Sn2Ge3Se2Te3(11-20) surface [R3m], 6.3 Å thin film | DFT (PBEsol) | valence band maximum below the vacuum level: 4.68 eV
lithium sulphide (Li2S) [P6_3/mmc], (11-20) face, 7.8 Å thin film | r2SCAN meta-GGA | valence band maximum below the vacuum level: 5.28 eV
InSb3STe5 [Cm], two-dimensional (2D) nanosheet, 2-layer slab | rVV10 (remark: doubtful) | valence band maximum below the vacuum level: 5.27 eV
Pb3CdSSe3, neutral antisite Pb on the Cd sublattice in a sheet, cell size N_atoms = 32 | DFT-LDA (remark: doubtful) | valence band maximum below the vacuum level: 4.89 eV
β-RbCuC2(110) surface, 6.3 Å thin film | optB88-vdW | valence band maximum below the vacuum level: 4.58 eV
Ga5PAs4(100) surface [I-4m2], 7.9 Å thin film | r2SCAN meta-GGA | valence band maximum below the vacuum level: 5.26 eV
Ge4SSe3 [Cmc2_1], two-dimensional (2D) nanosheet, 1-layer | HLE16 | valence band maximum below the vacuum level: 5.93 eV
CaS2O6, two-dimensional (2D) nanosheet | r2SCAN meta-GGA | valence band maximum below the vacuum level: 8.55 eV
calcium tungsten oxide (CaWO4) [I4_1/amd], (100) face, 3.7 Å thin film | TASK | valence band maximum below the vacuum level: 7.74 eV
Sr2NbN3(001) surface [C2/c], 18.7 Å thin film | HSE06 hybrid DFT | valence band maximum below the vacuum level: 4.58 eV
CdSnAsSb [Cc], (010) surface, 4.5 Å film | r2SCAN+D3(BJ)-ATM | valence band maximum below the vacuum level: 5.22 eV
Ga2Al3AsSb4(010) surface [Cm], 8.6 Å thin film | DFT (PBEsol) | valence band maximum below the vacuum level: 4.85 eV
BeTl2SiTe4 [I-42m], (100) surface, 12.5 Å film | r2SCAN meta-GGA | valence band maximum below the vacuum level: 5.57 eV
Na4BaAs2 [R-3m], (11-20) surface, 12.5 Å film | r2SCAN meta-GGA | valence band maximum below the vacuum level: 3.37 eV
Pb4SnS5(110) surface [C2/m], 7.8 Å thin film | HSE06 hybrid DFT | valence band maximum below the vacuum level: 5.15 eV
Sc2Zr2O7(010) surface [C2/m], 8.9 Å thin film | optB88-vdW | valence band maximum below the vacuum level: 6.93 eV
ScSbTe3(010) surface [Pnma], 6.3 Å thin film | BEEF-vdW | valence band maximum below the vacuum level: 5.31 eV
InAlSe2(001) surface [C2/c], 17.2 Å thin film | DFT (PBEsol) | valence band maximum below the vacuum level: 4.53 eV
In2PAs [Pmn21], (110) surface, 8.2 Å film | rev-vdW-DF2 | valence band maximum below the vacuum level: 4.99 eV
Ga3TeSeS, two-dimensional (2D) nanosheet | r2SCAN meta-GGA (remark: doubtful) | valence band maximum below the vacuum level: 5.48 eV
Ca5ZnO6(010) surface [C2/m], 10.0 Å thin film | HISS | valence band maximum below the vacuum level: 4.67 eV
Ge3Si(010) surface [Pmm2], slab thickness 19.5 Å, H-passivated | HSE06 hybrid DFT | valence band maximum below the vacuum level: 4.47 eV
Mg2SeTe(110) surface [I-42d], 4.4 Å thin film | optB86b-vdW | valence band maximum below the vacuum level: 6.21 eV
Ag2TeI4 [I4/m], (100) surface, 16.0 Å film | WC | valence band maximum below the vacuum level: 5.91 eV
NbSe2Cl2 [P-1], two-dimensional (2D) nanosheet, 1-layer | BEEF-vdW | valence band maximum below the vacuum level: 5.57 eV
AcBr2I [Cmcm], (110) surface, 8.9 Å film | HSE06 hybrid DFT | valence band maximum below the vacuum level: 6.62 eV
alpha-zirconium diiodide, two-dimensional (2D) nanosheet, 1-layer | DFT-LDA | valence band maximum below the vacuum level: 4.34 eV
MgPbSSe(11-20) surface [P-6m2], 9.9 Å thin film | r2SCAN meta-GGA | valence band maximum below the vacuum level: 5.33 eV
ScTiTaO6(100) surface [P4_2nm], 4.7 Å thin film | r2SCAN meta-GGA | valence band maximum below the vacuum level: 8.20 eV
Ga2SSeTe [Cc], (010) surface, 13.7 Å film | r2SCAN meta-GGA | valence band maximum below the vacuum level: 5.62 eV
YCuS2(001) surface [P2_12_12_1], 12.4 Å thin film | HISS | valence band maximum below the vacuum level: 6.61 eV
Y2CF2(11-20) surface [P-3m1], 10.9 Å thin film | MS1 | valence band maximum below the vacuum level: 2.99 eV